Calculated properties

| Compound | System | Theory | Remark | Decadic logarithm of the rate coefficient in s⁻¹ for reaction out of the adsorbed state at 250 °C |
|---|---|---|---|---|
| clean (0001) facet of Ru | reaction RuCpEt(CO)2 → Ru(C5H5)Et(CO)* + CO* (RuCpEt(CO)2 = dicarbonyl(cyclopentadienyl)(ethyl)ruthenium) at a full inhibitor layer of bis(dimethylamino)dimethylsilane (bound by SiMe2(NMe2)2 → SiC6H17N2* + ½ H2; 1.9 per nm²), at a gas pressure of 10 Pa, in a 1.57 nm² simulation cell | transition-state theory on optB88-vdW//r2SCAN+rVV10 | not checked against measurements; an unconfirmed saddle; the inhibitors move aside, over an unknown barrier; with estimated vibrations | -2.3 |
| dried amorphous SiO₂ surface exposing strained Si sites (free OH density 1.4 nm⁻²) | reaction [C6H5N]H* + HfCl4 → [C6H5N]HfCl3* + HCl at a full inhibitor layer of aniline (bound by aniline → C6H6N* + H*; 1.4 per nm²), less one molecule per cell,, at a gas pressure of 10 Pa, in a 1.45 nm² simulation cell | transition-state theory on HSE06-D3(BJ)//r2SCAN+rVV10 | not checked against measurements; an unconfirmed saddle; one patch of a glass that a learned potential made; the slab has a lower form; with estimated vibrations | -5.0 |
| OH-terminated amorphous HfO₂ (6.7 OH nm⁻²) | reaction O-H* + Hf(NMe2)4 → O-Hf(NMe2)3* + HNMe2 (Hf(NMe2)4 = tetrakis(dimethylamido)hafnium) at a full inhibitor layer of hexanethiol (bound by HexSH + OH* → C6H13S* + H2O; 4.2 per nm²), at a gas pressure of 10 Pa, in a 1.19 nm² simulation cell | transition-state theory on optB88-vdW//r2SCAN+rVV10 | not checked against measurements; a higher saddle may lie on the way; from a constrained structure, not a true saddle; one patch of a glass that a learned potential made; the top may be a constrained point on the way into the layer; with estimated vibrations | -22.5 |
| a-Si₃N₄ with an areal density of 4.3 per nm² for NH₂ and 4.3 per nm² for NH | reaction [C4H8O]* + Ru(chd)(CO)3 → [C4H8O]Ru(chd)(CO)2* + CO (Ru(chd)(CO)3 = tricarbonyl(1,3-cyclohexadiene)ruthenium) at a full inhibitor layer of butanal (bound by butanal → C4H8O*; 0.9 per nm²), at a gas pressure of 10 Pa, in a 1.16 nm² simulation cell | transition-state theory on rev-vdW-DF2//r2SCAN+rVV10 | not checked against measurements; a structure isn't fully relaxed; from a constrained structure, not a true saddle; its edge-sharing tetrahedra may be unusually reactive; one patch of a glass that a learned potential made; the slab has a lower form; with estimated vibrations | -25.0 |